Calculated properties

Formula, Symmetry, Case, Theory, Result
NaAg3Ru2(SO4)6, P-1, -, r²SCAN+U, shear modulus of elasticity 21 GPa; tensile modulus 54 GPa
RaRh2P4, I4/mmm, (110) surface, r²SCAN, work function φ 2.6 eV
MgSi2O5, "Cmme, no. 67", -, r²SCAN, V/N 15 Å³ per atom
NaBa2AlO4(1 0 0) slab, "Cmc21, no. 36", -, r²SCAN, ionization energy 4.5 eV